Simulation summary

Calculations on Ge substituting for As (site 2 of 2) in Ti3Ni4As4 (space group I-42m) (1 in 12) with r2SCAN+rVV10 (remark: doubtful: it includes the strain energy of another functional's geometry) yield a substitutional energy of 1.1 eV.
Calculations on Ta substituting for V (site 1 of 4) in TiV8Mo3 (space group P3m1) (1 in 24) with BEEF-vdW (remark: doubtful: it includes the strain energy of another functional's geometry) yield a substitutional energy of 0.6 eV.